DFT results

crystal  space group  system  functional  remark  result
HfZrO4  Pc  Al on Zr's site next to a vacancy of O, polar orthorhombic phase, Hf and Zr in alternate (001) planes, charge +2, spin 1/2, on the O site with 2 Hf and 2 Zr at a mean 2.19 Å, about C1 symmetry, nucleus: Zr with 7 O at 2.04 to 2.29 Å, 3.69 Å from the atom with the most spin  hybrid DFT (HSE06)  -  quadrupole interaction constant eQV_zz/h for zirconium-91 -20.9 MHz; η_Q 0.70; net unpaired spin inside the atomic Voronoi polyhedron -0.001 electrons; local s-channel spin population (PAW-sphere projection) -0.001 electrons; d contribution to the site's PAW-sphere spin magnetisation -0.001 electrons
monoclinic ZrO2  P21/c  As on O's site, charge +2, spin 1/2, on the O site with 3 Zr at a mean 2.09 Å, about C1 symmetry, nucleus: Zr with 6 O at 2.03 to 2.34 Å and 1 As at 2.86 Å, 2.86 Å from the atom with the most spin  PBEsol on HSE06 geometries  this charge is never the stable one  quadrupole interaction constant eQV_zz/h for zirconium-91 -40.8 MHz; net unpaired spin inside the atomic Voronoi polyhedron 0.101 electrons